First-principles data

## SiHCl2 adsorbed on Ir(111)
rev-vdW-DF2 results
net Bader charge of the adsorbate: 0.43 e
work function change upon adsorption at one adsorbate per 1.03 nm²: -0.15 eV
largest harmonic frequency of the adsorbed species: 2155 1/cm

## non-crystalline In–Ga–Zn oxide with [In]:[Ga]:[Zn] = 4:2:3, O atom (bonded to 3 In and 1 Zn at 1.91 to 2.25 Å), non-defective cell, melt-quench realization 1
HSE06 on r2SCAN geometries results
remark: such values missed their lab check; a learned potential made the glass
C_Q (e²qQ/h) of ¹⁷O: -2.58 MHz

## the gas-phase dissociation IrF2(OH)⁻ → IrF(OH) + F⁻
ωB97M-V//ωB97X-D3(BJ) results
remark: not checked against measurements
dissociation energy at 0 K: 2.68 eV

## reaction CNH* → NH* + C* on Si-terminated TiSi(210) (axes b < c < a)
r2SCAN+rVV10//rev-vdW-DF2 results
remark: the same calculation in rev-vdW-DF2 missed its lab check
Ea from the adsorbed reactant: 1.22 eV

## gaseous MoCl(CO)5, name: pentacarbonylchloromolybdenum
ωB97X-D3(BJ) results
d(Mo–Cl): 2.411 Å
distance from the Mo centre to the nearest ligand C atom: 2.033 Å
maximum centre-to-ligand Mo–C distance: 2.086 Å
smallest C–Mo–C bond angle: 84 deg
max. bond angle C-Mo-C: 177 deg
θ_min(C–Mo–Cl): 88 deg

## gaseous Nb(NtBu)Cl, name: (tert-butylimido)chloroniobium
B2GP-PLYP-D3(BJ)//ωB97X-D3(BJ) results
remark: the singlet is spin-contaminated, so the true gap is probably about twice this
singlet–triplet electronic energy gap (ES − ET): 0.21 eV

## amorphous InGaZnO4 quenched at 270 K/ps, O atom (bonded to 2 In and 2 Zn; 3.50 Å from the defect) at an O vacancy holding one H (charge +1; as H on metal; the missing O was bonded to 1 In and 3 Zn; nearest metals Zn at 1.9 Å, Zn at 2.3 Å, In at 2.6 Å, Zn at 2.9 Å and Ga at 3.2 Å)
HSE06 on r2SCAN geometries results
remark: such values missed their lab check; a learned potential made the glass; includes a lasting rearrangement of the glass
C_Q (e²qQ/h) of ¹⁷O: 5.10 MHz

## nickel monoaluminide [Pm-3m, No. 221], N_i, N at its preferred site, with 2 Ni and 4 Al in its coordination shell
r2SCAN results
N Bader charge: -2.19 e
volume of the N atom's Bader basin: 11.5 Å3

## CuAu-I ordered InGaAs2 [P-4m2], vacancy of As next to interstitial H, an ordered alloy, in its lowest form at each charge
HSE06 results
remark: not checked against measurements
(+2/0) CTL above the VBM: 0.34 eV
dε(+2/0)/dP, referenced to the VBM: -58 meV/GPa
pressure coefficient of the (+2/0) transition level relative to the conduction band, as depth below the CBM: 161 meV/GPa

## unpassivated Al(111) surface, reaction RuCp2 → Ru(C5H5)* + C5H5* (dissociative adsorption), surface cell area 1.10 nm²
RPBE//r2SCAN+rVV10 results
remark: r2SCAN+rVV10 missed its lab check on barriers; a higher saddle may lie on the way
activation energy from the adsorbed state: 1.80 eV
apparent activation energy (TS relative to the separated reactants): 1.97 eV
activation energy of the reverse reaction: 1.93 eV
overall energy barrier (largest rise from any state to a later one): 1.97 eV

## ordered Hf0.5Zr0.5O2 [Pc, No. 7], Si_Hf-C_O complex, ordered alloy, lowest-energy configuration for each charge state
r2SCAN results
remark: not checked against measurements
lowest principal value of the elastic dipole tensor for q = -2, EF = E_VBM (positive = expansive): 5.6 eV
middle of the three eigenvalues of the elastic dipole P, charge state q = -2, Fermi level pinned at the VBM, P > 0 for expansion: 11.4 eV
largest elastic dipole eigenvalue at charge -2, Fermi energy at the valence-band maximum (positive if the lattice expands): 21.4 eV

## pseudomorphic Pt on Zn(0001)
PBEsol results
remark: the same calculation in r2SCAN+rVV10 missed its lab check on wetting
ΔE per atom for adding monolayer 1 from unstrained bulk metal (< 0 for wetting): 0.04 eV
energy cost per atom of growing monolayer 2 from strain-free bulk metal: 0.31 eV
energy cost per atom of growing monolayer 3 from strain-free bulk metal: 0.19 eV
change in surface energy on adding the first monolayer, relative to the bulk metal: 0.10 J/m²
energy cost per atom of placing the first monolayer in the second layer, with the substrate's top layer above it: -0.38 eV